rev-vdW-DF2 run on CH3N* dissociation to CH3* + N* over the Ru/Si-terminated CsCl-type RuSi(110) slab (remark: not checked against measurements) finished: ΔE_rxn (species adsorbed separately) = 0.78 eV
r2SCAN+rVV10 run on amorphous SiO2 with 4.1 OH/nm², reaction [C7H17NO2Si]H* + Ru(EtCp)2 → [C7H17NO2Si]Ru(EtCp)* + EtCpH (Ru(EtCp)2 = bis(ethylcyclopentadienyl)ruthenium) at a full inhibitor layer of (3-aminopropyl)triethoxysilane (bound by APTES + H* → SiC7H18NO2* + C2H6O; 1.4 per nm²), less one molecule per cell,, 1.45 nm² cell (remark: not checked against measurements; one patch of a glass that a learned potential made; other bonds change too; the slab has a lower form) finished: ΔE_rxn (separated reactants → adsorbed products) = 0.53 eV